Simulation summary

We ran HSE06 hybrid DFT on the Pd₆CuAl₂ (100) surface (Fmmm) (4.0 Å thick film) (remark: doubtful) and found that its average DOS within approximately ±0.2 eV of the Fermi level is 0.376 states/eV per atom.

We ran DFT-LDA on the WMn₂Ga (110) surface (Fm3̄m) (8.3 Å thick film) and found that its average DOS within approximately ±0.2 eV of the Fermi level is 0.831 states/eV per atom, its spin polarization near EF is -24.51 % and its largest atomic spin magnetic moment is 1.738 μB.